Calculated properties

Crystal & Symmetry & Method & Volume [Å³ per atom] \\
\hline
ZrPtNi2Pd2 & Imm2, No. 44 & DFT-HSE06 & 14.4 \\